[r²SCAN+rVV10 with HSE06 band edges] AgAlSe2(101) deposited on Ba2ZnN2(110): valence band offset of AgAlSe2 with respect to Ba2ZnN2 = -0.326 eV, conduction band offset of AgAlSe2 with respect to Ba2ZnN2 = 0.802 eV
[r²SCAN+rVV10 with HSE06 band edges] Immm CsS(101) on F-43m InP(110): valence band offset of CsS with respect to InP = -1.08 eV, conduction band offset of CsS with respect to InP = 0.241 eV
[r²SCAN+rVV10 with HSE06 band edges] Cu2MgSiS4(010) deposited on PbZrO3(011): valence band offset of Cu2MgSiS4 with respect to PbZrO3 = 1.55 eV, conduction band offset of Cu2MgSiS4 with respect to PbZrO3 = 1.13 eV
[r²SCAN+rVV10 with HSE06 band edges] SrCl2(111) deposited on Si2N2O(100), coincidence cell 3: valence band offset of SrCl2 with respect to Si2N2O = -0.0866 eV, conduction band offset of SrCl2 with respect to Si2N2O = -0.0901 eV
[r²SCAN+rVV10 with HSE06 band edges] P42/nmc ZrO2(101) on Cmcm BaPdS2(110): valence band offset of ZrO2 with respect to BaPdS2 = -2.98 eV, conduction band offset of ZrO2 with respect to BaPdS2 = 1.51 eV
[r²SCAN+rVV10 with HSE06 band edges] R-3m TlBiS2(0001) on Pnma BaCu2S2(101): valence band offset of TlBiS2 with respect to BaCu2S2 = -0.419 eV, conduction band offset of TlBiS2 with respect to BaCu2S2 = -2.05 eV
[r²SCAN+rVV10 with HSE06 band edges] AgIn5Se8(001) deposited on Cu2ZnGeSe4(001): valence band offset of AgIn5Se8 with respect to Cu2ZnGeSe4 = -1.16 eV, conduction band offset of AgIn5Se8 with respect to Cu2ZnGeSe4 = -0.778 eV
[r²SCAN+rVV10 with HSE06 band edges] AlAs(110) deposited on trigonal Si3N4(10-10): valence band offset of AlAs with respect to Si3N4 = 2.61 eV, conduction band offset of AlAs with respect to Si3N4 = -1.55 eV
[r²SCAN+rVV10 with HSE06 band edges] F-43m ZnSe(110) on P42/mnm SnO2(110), fit 2: valence band offset of ZnSe with respect to SnO2 = 1.85 eV, conduction band offset of ZnSe with respect to SnO2 = 1.34 eV
[r²SCAN+rVV10 with HSE06 band edges] P42/nmc ZrO2(001) on I4/mmm Ba2ZrO4(001): valence band offset of ZrO2 with respect to Ba2ZrO4 = -0.770 eV, conduction band offset of ZrO2 with respect to Ba2ZrO4 = 0.312 eV
[r²SCAN+rVV10 with HSE06 band edges] XeIF7(110) deposited on AlGa3N4(010) [wurtzite (11-20)], coincidence cell 2: valence band offset of XeIF7 with respect to AlGa3N4 = -2.22 eV, conduction band offset of XeIF7 with respect to AlGa3N4 = -1.26 eV
[r²SCAN+rVV10 with HSE06 band edges] InAs(110) deposited on Li3N(10-10): valence band offset of InAs with respect to Li3N = -0.324 eV, conduction band offset of InAs with respect to Li3N = -2.04 eV